DFT results

BaHSI in P63mc, Lu substituting for Ba, 1 in 8 by HSE06 -> calculated largest energy gap near the Fermi level 3.893 eV, calculated E_gap (HOMO-LUMO) 0.000 eV
hexagonal Zr₂TiNbN₄ in P6̄m2 by N12 -> DOS near EF (about ±0.4 eV) 0.392 states/eV per atom